First-principles data

Q: What does DFT-PBEsol give for a neutral platinum-site vacancy (next to 4 Au and 8 Pt) in WPt6Au (P4/mmm) (supercell size: 32 atoms, reference: pure elements)?
A: The E_f is 1.2 eV.

Task: estimate the hybrid DFT (HSE06) result for a neutral arsenic-on-phosphorus antisite (next to 4 Al) in ordered Ga0.25Al0.75P0.5As0.5 (P3m1) (supercell size: 32 atoms, reference: pure elements) (remark: doubtful: it includes the strain energy of another functional's geometry).
Answer: E_f 0.2 eV

Task: estimate the DFT (r2SCAN) result for Sn substituting for Mg in MgZrRhZn (F-43m) (1 in 8).
Answer: substitution energy E_sub -0.3 eV

Task: estimate the DFT-PBEsol result for the W2Cr (110) surface (I4/mmm) (10.8 Å thick film).
Answer: electron work function 4.9 eV